GGA-PBEsol predicts that SrAuSn3 (space group P4/nmm, tetragonal) has a density of 7.74 g/cm³ and a states at Fermi level of 0.31 per eV per atom.
r2SCAN meta-GGA predicts that MoBeGe (space group Cmcm, orthorhombic) has a net moment of 0.00 μB/atom.
Boltzmann equation in PET-OMat, on a structure that the potential relaxed and DFT didn't gives CuTh3PO5 (space group P3m1) (temperature: 300) a share of the lattice thermal conductivity that is tunnelling between modes at 300 K by the Boltzmann equation in a learned potential of 4 %, a share of the heat-carrying phonons' scattering that is by four-phonon collisions at 300 K by the Boltzmann equation in a learned potential of 3 % and a free path beyond which half of the heat is carried at 300 K by the Boltzmann equation in a learned potential of 48.8 nm.
r2SCAN meta-GGA gives LiLaTi2O6 (space group Cmmm, orthorhombic) a volume of 11.8 Å³/atom.
r2SCAN meta-GGA predicts that MnIrGa (space group I-4m2, tetragonal) has a shear modulus of 39 GPa and a Young's modulus of 107 GPa.
r2SCAN meta-GGA gives V4AlGeC2 (space group P-6m2, hexagonal) a phonon-limited resistivity at 300 K along the best direction in r2SCAN of 12.92 μΩ cm, a ratio of the highest to the lowest resistivity by direction in r2SCAN of 6.02, a phonon-limited resistivity at 77 K by Ziman's formula in r2SCAN of 1.48 μΩ cm, a rise of the phonon-limited resistivity with temperature at 300 K of 0.44 % per K, a Drude lifetime of the electrons at 300 K in r2SCAN of 18.9 fs and a plasma energy in r2SCAN of 3.81 eV.
PBEsol, with the gap widened to HSE06's gives Hg5As2I4 (space group I-4) (carriers: electrons) an electronic permittivity with the gap widened to HSE06's of 6.9 and a static permittivity with the gap widened to HSE06's of 20.5.
r2SCAN meta-GGA gives Tc6RuRh (space group P-6m2, hexagonal) a volume of 14.0 Å³/atom.